First-principles data

Within PBE+D3(BJ), a sheet of 3R-S2W (space group R3m) (4 layers) (remark: doubtful) is found to have an electron affinity of 3.90 eV. Within LDA, the (010) surface of GeSi2 (space group Imm2) (11.7 Å film, hydrogen-capped) is found to have an electron affinity of 3.78 eV. A (1 0 0) slab of tetragonal Al2As3Ga (space group I-4m2) (6.0 Å film) was studied in TPSS, where its electron affinity equals 4.98 eV. A sheet of monoclinic PtSe4Sn (space group P2/m) (2 layers) was studied in PBE+D3(BJ), where its electron affinity equals 4.64 eV.